tetragonal Ta5Te4 (I4/m) by MACE-MPA-0 (machine-learned potential) -> volume 22 Å³ per atom